Computed values

| Compound | Symmetry | Theory | Remark | Formation energy from the elements [eV atom⁻¹] |
|---|---|---|---|---|
| In₃AlP₃Bi | Amm2, #38 | PET-OMat-S (machine-learned potential) | doubtful: it relaxed to a cell whose proportions differ from the given one's by over 8% | -0.02 |